Calculated properties

When a loss peak (mostly the antisymmetric C-H stretch of CH3 bonded to C) in the infrared difference spectrum (after less before, reacting groups only, field normal to the surface, 20 cm-1 line width) of the step Et* + H* → C2H6 (earlier: C2H6 dissociates at a bond to H) on adsorbate-free Ru(0001) (cell area 1.0 nm²) is calculated with r2SCAN+rVV10 (remark: not checked against measurements; the product may have lower forms), the IR int. loss (normalized per cell, height-matched single line) is 7.4 km/mol.